bare Rh(111), surface Rh atom (bonded to H and 9 Rh, and to C of the adsorbate; level with the adsorbate-free surface's top heavy atom; one of 2 alike) beside reacted SiMe3(NHSiMe3) (split into C4H13NSi2 (on Rh) and 2 × CH3 (on Rh)), coverage 1.01 per nm²; r²SCAN ΔSCF on r²SCAN+rVV10 geometries (remark: its lab check passed, but had no case like this; other products may be lower); Rh 3d5/2 BE (vs. EF, one-point calibration to experiment): 307.12 eV; XPS chemical shift of Rh 3d5/2 from the substrate component: -0.10 eV; Rh 3d5/2 CLS in the initial-state approximation, relative to the substrate peak: -0.20 eV; final-state contribution to the Rh 3d5/2 core-level shift relative to the substrate peak: 0.10 eV